Zr6CoGa2 (P-62m), Ta substituting for Zr (14-fold site), 5.56% Ta; HSE06 hybrid DFT; DOS near E$_F$ (about ±0.4 eV): 0.791 states/eV per atom
zirconium nitride Zr$_2$N (I4$_1$/amd, No. 141); MS1; DOS near E$_F$ (about ±0.4 eV): 0.420 states/eV per atom
intermetallic TiAgAl$_2$ (P4/mmm, No. 123); rVV10; DOS near E$_F$ (about ±0.4 eV): 0.520 states/eV per atom
intermetallic Sc$_5$AuAl$_4$ (P4/mmm, No. 123), neutral vacant Sc site (site 3 of 3), supercell of 40 atoms; r2SCAN meta-GGA; DOS near E$_F$ (about ±0.4 eV): 0.534 states/eV per atom